{"formula": "Pd/Si-terminated Fe2P-type Pd2Si(0001) with one adsorbed F atom per cell", "case": "cut with its top layer 1.75 Å above the next (Pd/Si) layer, termination variant 1, 145 Å² surface cell", "xc": "DFT (r2SCAN)", "avg. Si-F bond length, deposit–substrate [Å]": 1.63}
{"formula": "(110) surface of CoSi2 in the fluorite structure after adsorption of one F atom per simulation cell", "case": "120 Å² surface cell", "xc": "DFT (r2SCAN)", "remark": "the bare face reconstructs in this cell", "avg. Si-F bond length, deposit–substrate [Å]": 1.62}